Simulation summary

Within r2SCAN meta-GGA, Mg8Ir2In [No. 12] is found to have a field gradient Vzz (In) of -4.26 ×10²¹ V/m², a field gradient's asymmetry (In) of 0.50, a quadrupole coupling size (In) of 79.6 MHz and a highest NQR line (In) of 13.0 MHz.
Within r²SCAN+rVV10, Na2CaUTe4 [No. 10] is found to have a volume of 31.9 Å³/atom.
LiAgGaBr5 [No. 15] was studied in r²SCAN+rVV10 shifted to the HSE06 gap, where its onset of direct absorption at 1 per μm equals 4.00 eV, its theoretical onset above band gap equals 0.12 eV, its onset of direct absorption at 10 per μm equals 4.64 eV, its direct absorption at 589 nm equals 0.00 per μm and its efficiency of an ideal solar cell 0.5 μm thick by direct absorption equals 0.1 %.
Within r2SCAN meta-GGA, TbMn4Al8 [I4/mmm] is found to have a mean Bader basin volume (Tb) of 17.1 Å³, a mean Bader basin volume (Mn) of 18.3 Å³ and a mean Bader basin volume (Al) of 13.9 Å³.